Simulation summary

When the (10-10) surface of ScIrSn (P-62m) (13.0 Å film) is calculated with r2SCAN+D3(BJ), the density of electronic states g(E) within roughly 0.2 eV on either side of the Fermi level is 0.555 states/eV per atom.
We ran r2SCAN meta-GGA on the (100) surface of Fe5Rh (C2/m) (4.3 Å film) and found that its density of electronic states g(E) within roughly 0.2 eV on either side of the Fermi level is 0.903 states/eV per atom, its DOS spin polarization near E$_F$ is -71.89 % and its maximum site-projected spin moment is 3.266 μ_B.
We ran HISS on the (010) surface of IrSn4 (Ccce) (23.0 Å film) (remark: doubtful) and found that its density of electronic states g(E) within roughly 0.2 eV on either side of the Fermi level is 0.275 states/eV per atom.
When the (11-20) surface of RhPd (P3m1, No. 156) (film 9.5 angstroms in thickness) is calculated with optB88-vdW, the density of electronic states g(E) within roughly 0.2 eV on either side of the Fermi level is 1.796 states/eV per atom.